First-principles data

YAuSi (P6<sub>3</sub>/mmc) was studied in GGA-PBE, where its ρ equals 8.34 g/cm^3, its decomposition energy (negative if stable) equals -70 meV per atom, its cohesion energy equals 4.78 eV atom⁻¹ and its electronic DOS g(E<sub>F</sub>) equals 0.45 per eV per atom.
Measurements on In2Te3 (F-43m) find a density of 5.78 g/cm³ (300 K) and a cohesive energy of 2.72 eV per atom (heats of formation). Bi2Te3-type indium(III) telluride (R-3m) was studied in r2SCAN+rVV10, where its ρ equals 6.57 g/cm^3, its decomposition energy (negative if stable) equals 43 meV per atom, its cohesion energy equals 2.93 eV atom⁻¹ and its electronic DOS g(E<sub>F</sub>) equals 0.22 per eV per atom.
Within r²SCAN, HfTi (P-6m2) is found to have a ρ of 9.40 g/cm^3, a decomposition energy (negative if stable) of 68 meV per atom and an electronic DOS g(E<sub>F</sub>) of 0.74 per eV per atom.
Measurements on Y2(SO4)3 (phase not stated) find a density of 2.606 g/cm³. Within r²SCAN, yttrium(III) sulfate (Pbcn) is found to have a ρ of 2.80 g/cm^3, a decomposition energy (negative if stable) of -107 meV per atom and a cohesion energy of 5.33 eV atom⁻¹.